When the F-Nb pair (F_O–Nb_Hf) in monoclinic hafnia (charge 0, spin 1, on the O site with 3 Hf at a mean 2.08 Å, about C1 symmetry, nucleus: Hf with 7 O at 2.02 to 2.26 Å, 3.92 Å from the atom with the most spin) is calculated with PBEsol on HSE06 geometries, the spin-up minus spin-down electron count in the atom's Voronoi cell is 0.018 electrons.
We ran optB88-vdW//rev-vdW-DF2 on surface Ru(PF3)2 splitting into Ru(PF3) and PF3, all adsorbed, on Ru/Si-terminated CsCl-type RuSi(110) precovered with 14.4 Si per nm² (A = 0.97 nm²) (remark: the same calculation in rev-vdW-DF2 missed its lab check on clean surfaces' barriers; the barrier may be too high, as the path starts above the reactants' lowest state; the surface itself rearranges; the clean surface was searched harder than the layer; it binds differently on the clean surface; the clean surface's value is doubtful) and found that its transition-state destabilization relative to the clean surface, both energies referenced to the gas (positive = less stable) is -0.66 eV.
When the pre-reactive complex for gas-phase oxygen atom transfer, Ru(CO)3 + N2O -> RuO(CO)3 + N2 (singlet state) is calculated with ωB97M-V//ωB97X-D3(BJ) (remark: not checked against measurements), the enthalpy change from the free reactants at 298 K is -77.6 kJ/mol.
When a surface C atom (bonded to 3 H, and to C of the adsorbate; 2.0 Å above the adsorbate-free surface's top heavy atom) beside reacted NiCp2 (turned into C11H13Ni (with CH3 from the slab, on Si)) on α-cristobalite SiO2(101) with 2.4 OSiMe3 and 2.4 OH per nm² (coverage 0.61 per nm²) is calculated with r2SCAN ΔSCF on r2SCAN+rVV10 geometries (remark: its lab check passed, but had no case like this; one of several forms of this termination; other products may be lower), the E_B(C 1s) (adsorbate-free surface E_vac = 0, calibrated to one experimental line) is 289.44 eV.
When Li_i at the 30° B-core Shockley partial in cubic boron arsenide (space group F-43m, No. 216) (Burgers vector 1/6⟨112⟩, line along ⟨110⟩, glide plane (111), core structure: glide set, with its core atoms paired along the line, one defect per 13.5 Å of line) is calculated with r2SCAN, the distance between Li and its closest neighboring atom at the core, charge +1 is 2.44 Å, the Löwdin Q(Li), core site, charge state +1 is 0.78 e, the separation between the most favourable binding site and the centre of the dislocation core in charge state +1 is 0.6 Å and the excess Voronoi volume of its most stable site in the clean dislocation core, for charge state +1 is 1.8 %.
When Se replacing N at an edge-type threading dislocation with an a-type Burgers vector in hexagonal gallium(III) nitride (space group P6_3mc, No. 186) (Burgers vector 1/3⟨11-20⟩, line along [0001], glide plane (1-100), core structure: 8 ring, one defect per 10.4 Å of line) is calculated with dielectric-dependent r2SCAN hybrid on r2SCAN geometries (remark: the same calculation in r2SCAN missed its lab check in Si; the clean core has a lower form, which was corrected for; the core shifts or is rebuilt, so it depends on the defects' spacing), the dislocation binding energy of the defect with charge +1, positive if attractive is 2.82 eV.
We ran r2SCAN on an O atom (neighbours Ga at 1.93 Å (which has 4 O), Ga at 1.94 Å (4 O), Zn at 2.03 Å (4 O), Ga at 2.09 Å (5 O); 3.52 Å from the defect) at an O vacancy holding one H (charge +1; as H on metal; the missing O was bonded to 3 Ga; nearest metals Ga at 1.6 Å, Ga at 2.7 Å, Ga at 3.2 Å, Ga at 3.4 Å and Zn at 3.4 Å) in non-crystalline Ga-Zn oxide of metal composition Ga:Zn = 2:1 (remark: not checked against measurements; a learned potential made the glass; without the cell's charged background, about 0.2 eV higher per unit of positive charge; with the core hole its sign may differ) and found that its initial-state O 1s core-level binding energy shift relative to the O average in the defect-free film is 0.20 eV and its O 1s BE shift (initial state only, same atom, defective minus pristine) is -0.24 eV.
We ran optB88-vdW//rev-vdW-DF2 on the reaction C2H6* → 2 CH3* on Rh(100) (remark: the same calculation in rev-vdW-DF2 missed its lab check) and found that its activation barrier relative to the adsorbed reactant is 1.76 eV and its TS energy vs. gas-phase reactant is 1.40 eV.
When a Pd adatom on Ta(100) is calculated with PBEsol (remark: the same calculation in r2SCAN+rVV10 missed its lab check on barriers), the minimum activation energy for surface diffusion by hopping is 1.219 eV.
When the Cu-Na pair (Cu_Zn–Na_Zn) in wurtzite zinc(II) oxide (charge 0, spin 1, about Cs symmetry, nucleus: O with 1 Cu at 1.84 Å, 2 Zn at 1.97 Å and 1 Na at 2.25 Å, 1.84 Å from the atom with the most spin) is calculated with DD-PBE0 on HSE06 geometries (remark: the sign means little, as η is near 1), the eQV_zz/h at the ¹⁷O nucleus is -5.05 MHz.
When the aqueous etching reaction in which HF acts with H3PO4 to split the Si–N bond of Si(OH)F2-NHSiH3 (a model cluster for Si3N4) (associative route in 1 M pre-associated etchant with 3 extra explicit solvent waters) is calculated with ωB97M-V/C-PCM//B3LYP-D4 (remark: this method missed its lab check; no saddle was found, so a constrained structure stands in for it), the relative Gibbs energy of TS3 (Si-N scission, 25 °C, separated reactants = 0) is -0.9 kJ/mol.
When the aqueous conversion of [Hf(H3SiO4)(OH)2(H2O)3]⁺ (distorted octahedral, singlet, ligand bound by 1 O, protonated at O ×3) to [Hf(H3SiO4)(OH)2(H2O)4]⁺ (pentagonal bipyramidal, singlet, ligand bound by 1 O, protonated at O ×3) (balanced by liquid water; ligand, in any protonation state: silicate) is calculated with ωB97M-V/SMD//B3LYP-D4 with no outer waters (remark: not checked against measurements), the ΔG° at 25 °C is 18.7 kJ/mol.
When the reaction Ni(Cp)* → Ni(cyclo[CCHCHCHCH])* + H* on Al/Ni-terminated NiAl(110) precovered with 3.2 I per nm² (A = 0.94 nm²) is calculated with harmonic transition-state theory on RPBE//rev-vdW-DF2 (remark: an adsorbate's ring lies on the surface, and has nearly left its metal; the barrier may be too high, as the path starts above the reactants' lowest state), the log10 k_b (s⁻¹ per site, unit coverages) at 300 °C is 7.3.
When the Cd-Si pair (Cd_In–Si_In) in zinc-blende indium(III) phosphide (space group F-43m, No. 216) (defect charge of 0) is calculated with r2SCAN (remark: such values missed their lab check, which had only other elements; one k-point can split like atoms by about 0.3 eV), the initial-state ΔBE(P 2p) vs. defect-free crystal (single atom at r = 4.4 Å from defect center) is -0.31 eV, the initial-state ΔBE(In 3d) vs. defect-free crystal (single atom at r = 4.6 Å from defect center) is 0.16 eV and the In 3d core-electron binding energy shift ΔCEBE referenced to defect-free bulk (initial-state model, mean of 4 atoms at a distance of 5.4 Å from the defect centre) is 0.18 eV.
We ran r2SCAN on N on O's site in amorphous In-Zn oxide (In:Zn = 5:1) (charge +1, as N bonded to an O, with O bonded to Zn at 1.97 Å, In at 2.22 Å, In at 2.34 Å, and N bonded to In at 2.14 Å, In at 2.17 Å, In at 2.44 Å) (remark: a learned potential made the glass; in a larger cell the conduction band may take its electrons) and found that its interatomic distance of the O–N bond is 1.591 Å, its highest harmonic wavenumber of the defect with the host atoms frozen is 720 cm-1, its net atomic charge of that O from Bader analysis is -0.93 e and its net atomic charge of that N from Bader analysis is -0.91 e.
When Rh_i in amorphous Ga2O3 (+3 charge state, Fermi level at the middle of the gap, averaged over supercells using the most stable site in each) is calculated with r2SCAN (remark: not checked against measurements; a learned potential made the glass), the formation energy in the Rh-rich limit (bulk Rh reference) is 0.85 eV and the solution energy referenced to the isolated Rh atom is -4.56 eV.